DFT results

Formula, System, Theory, Remark, "Cation interlayer relaxation Δd_1,2 vs. bulk (counted from the surface inward, top and bottom averaged) [%]"
a free-standing (110) film of 3 cation layers cut from non-polar orthorhombic (Pbcn) ZrO2, "indexed on a 5.0 × 5.6 × 5.2 Å cell, bare", r²SCAN+rVV10, this method missed its lab check; the Pbcn crystal isn't quite a minimum; it may have no barrier to the lower form; only metastable, -2.9